amorphous InGaZnO4 of low density (5.53 g/cm³), O atom (bonded to 2 Ga and 1 Zn; 2.79 Å from the defect) at an O vacancy holding one H (charge -1; as H on metal; the missing O was bonded to 1 In, 2 Ga and 1 Zn; nearest metals Ga at 1.8 Å, In at 2.5 Å, Ga at 2.5 Å, Zn at 2.7 Å and Zn at 2.9 Å) / LAK on r²SCAN geometries (remark: such values missed their lab check; a learned potential made the glass; it may ionize in a larger cell; metals trap two of the electrons, and in HSE06 such forms are almost never as stable as charge +1; includes a lasting rearrangement of the glass) / ¹⁷O quadrupolar coupling constant C_Q 5.55 MHz